Within r2SCAN+rVV10, a short-circuited Rh(111)/Hf0.5Zr0.5O2(111)/Rh(111) capacitor with the film in the ferroelectric Pca2_1 phase (6 cation planes thick, ordered alloy, fcc Rh strained to fit the film, abrupt single-domain model, polarization counted from cubic fluorite, with 1/2 O removed and 1/2 N added for each outermost cation at its top interface, polarized away from the top interface, at the interface that the polarization points away from) (remark: not checked against measurements) is found to have an areal density of contacts from the film's Hf to the electrode's Rh of 15.5 per nm², a shortest length of contacts from the film's Hf to the electrode's Rh of 2.75 Å, a mean length of contacts from the film's Hf to the electrode's Rh of 3.27 Å, an areal density of contacts from the film's Zr to the electrode's Rh of 15.5 per nm², a shortest length of contacts from the film's Zr to the electrode's Rh of 2.90 Å and a mean length of contacts from the film's Zr to the electrode's Rh of 3.30 Å.
the Al(C2H4)(C2H5)2 + NH3 abstraction channel of the gas-phase Al(C2H5)3 + NH2 reaction was studied in ωB97X-D3(BJ), where its reaction entropy at 298 K and 1 bar equals -7.2 J/(mol K) and its zero-point contribution to the reaction enthalpy equals 8.1 kJ/mol.
Within HSE, the Ge_{Al} defect in sapphire (alumina) (spin magnetic moments of 1 and 0 μB in charge states 0 and -1, respectively) (remark: one charge is never the lowest (negative U)) is found to have a mass-weighted displacement ΔQ between the charge states (0/-1) of 2.10 amu^½ Å and a largest displacement of an atom between the charge states (0/-1) of 0.17 Å.
the gas-phase dissociative ionization e⁻ + HfCl2(NMe2) → HfCl2 + NMe2⁺ (rearranged) + 2 e⁻ was studied in PBE0-D3(BJ)//ωB97X-D3(BJ) (remark: not checked against measurements), where its thermochemical threshold energy at 0 K equals 9.99 eV.
Within r²SCAN, an O atom (bonded to 1 Ga and 2 Zn; 2.98 Å from the defect) at interstitial H (charge -1; as H on metal; nearest metals Ga at 1.6 Å, Zn at 1.8 Å, Zn at 3.0 Å, Ga at 3.4 Å and Ga at 3.4 Å) in amorphous gallium-zinc oxide (2:1 Ga:Zn) (remark: not checked against measurements; a learned potential made the glass; usually not the lowest form at this charge; without the cell's charged background, about 0.2 eV higher per unit of positive charge; with the core hole its sign may differ) is found to have an initial-state O 1s binding-energy shift (relative to its element's mean in the defect-free film) of -0.65 eV and an initial-state O 1s binding-energy shift (relative to the same atom without the defect) of -0.23 eV.
N,H-codoped polar orthorhombic HfO2 (Pca2_1) with N on 1.56% and H on 1.56% of the anion sites (Hf32O62NH cell relaxed to zero stress, P reversal in 32 f.u., lowest-energy path obtained with no constraints imposed) was studied in r²SCAN (remark: not checked against measurements), where its switching barrier equals 59.3 meV per formula unit.
Within ωB97M-V/SMD//B3LYP-D4, the AlN cluster model Al(NH2)2(NH3)-NHAl(NH2)2(NH3) in the intermediate state of its Al–N bond-breaking reaction with H3PO4 in water (3 further explicit waters, etchant at 1 mol/L, a path on which the metal first binds the new group; at this point: with the bond whole and a new group other than water on the metal) is found to have a Al-N Wiberg bond order (bond to the leaving group) of 0.44, an intrinsic atomic orbital charge on the central Al of 1.38 e and an intrinsic atomic orbital charge on the leaving N of -0.99 e.
Within RPBE, diffusion of the pair of substitutional Ti and a vacancy on Si sites along the coincidence interface of tetragonal MoSi2(110) with Ti-terminated TiN(111) (commensurate 4:9 interface supercell, rotated 0.1°, TiN strained 0.9%/0.6%) (remark: the same calculation in r2SCAN missed its lab check; an idealized interface) is found to have a migration barrier (along [-111]) of 2.01 eV, a migration barrier (in the plane, perpendicular to [-111]) of 2.01 eV, a migration barrier in the easiest direction minus the bulk's of 0.97 eV and a migration barrier in the easiest direction minus the bulk's, plus the segregation energy of 0.20 eV.
Within r2SCAN+rVV10, the removal of one surface atom as Nb(g) on initially bare Nb(110), after adsorbing 1.1 S per nm² (0.92 nm² cell) (remark: not checked against measurements; an upper bound) is found to have a removal energy (at the easiest site found, with any ligands taken from the surface) of 8.07 eV.
Within GGA-PBEsol, the band of the antisymmetric deformation of CH3 bonded to Si (4 modes per cell) at the reacting site after the step O-H* + SiMe3(OEt) → O-SiMe2(OEt)* + CH4 on amorphous SiO2 slab bearing 4.1 OH per square nanometer of surface (supercell cross-section 1.5 nm²) (remark: not checked against measurements; one small patch, and a learned potential made the glass; the product may have lower forms; rough, from few k-points) is found to have an infrared intensity (per cell, summed over both in-plane directions) of 12 km/mol.
An O atom (in C9H21O3Ti; bonded to C and Ti; one of 2 alike) of reacted Ti(OiPr)4 (split into C9H21O3Ti (on Mo and O) and C3H7O (on Mo)) on Mo(110)-(2×1)-O (θ = 1/2, 3-fold hollow sites) (at a coverage of 0.55/nm²) was studied in PBEsol ΔSCF on r2SCAN+rVV10 geometries (remark: not checked against measurements; other products may be lower), where its core-level O 1s binding-energy shift (relative to O bonded to C and Ti in gaseous Ti(OiPr)4, after adding the adsorbate-free surface's work function) equals -0.24 eV.
Within r2SCAN + one-dimensional multiphonon theory with HSE06 coupling, the C_{Si}–Sb_{Si} complex in c-silicon (spin magnetic moments of 1 and 0 μB in charge states 0 and -1, respectively) (remark: one charge would lose its carrier to a band; from an extrapolated curve; other routes probably dominate; such values missed their lab check badly, and real capture can be far faster) is found to have a direct multiphonon capture cross-section at 300 K (hole capture at charge -1) of 9.3e-22 cm².
Within DD-RSH-CAM, Nb on Si's site in HfSiO4 in I41/amd is found to have a distance from the Nb atom to its nearest neighbour, O (charge +1) of 1.79 Å, a displacement of the Nb atom from the lattice site (charge +1) of 0.00 Å, a distance from the Nb atom to its nearest neighbour, O (charge 0) of 1.86 Å, a displacement of the Nb atom from the lattice site (charge 0) of 0.00 Å, a distance from the Nb atom to its nearest neighbour, O (charge -1) of 1.92 Å and a displacement of the Nb atom from the lattice site (charge -1) of 0.00 Å.
Within HSE, Al on Ge's site in alpha-quartz GeO2 in P3121 (net spin 2 μB at charge +1 and 1 μB at charge 0, in a metastable form at charge 0) is found to have a mass-weighted displacement ΔQ between the charge states (+1/0) of 2.78 amu^½ Å and a largest displacement of an atom between the charge states (+1/0) of 0.19 Å.
Al on Hf's site next to N on O's site in HfO2 in Pca21 (charge +1, spin 1/2, on the O site with 3 Hf at a mean 2.10 Å, about C1 symmetry, nucleus: Hf with 7 O at 2.09 to 2.29 Å, 3.12 Å from the atom with the most spin) was studied in HSE (remark: the electron may be partly the host's own; the isotropic part lacks core polarization), where its principal ¹⁷⁷Hf hyperfine value (smallest in size) equals 21.4 MHz, its principal ¹⁷⁷Hf hyperfine value (middle in size) equals 21.5 MHz and its principal ¹⁷⁷Hf hyperfine value (largest in size) equals 27.8 MHz.
Within r2SCAN on r2SCAN+rVV10 geometries, 2H-stacked WSe2 (P63/mmc) in which vanadium substitutes for 4.17% of the tungsten atoms (impurity density 6.7×10²⁰ cm⁻³) (layered bulk, neutral dopants in a periodic supercell, undoped r2SCAN+rVV10 lattice parameters, without SOC) (remark: not checked against measurements) is found to have a mean energy of the V d level in the conduction band (above the valence band edge) of 1.76 eV, a bottom of the V d level in the conduction band (above the valence band edge) of 1.32 eV, a top of the V d level in the conduction band (above the valence band edge) of 2.22 eV, a filling of the V d level in the conduction band of 0.0 % and a share on V of the V d level in the conduction band of 32 %.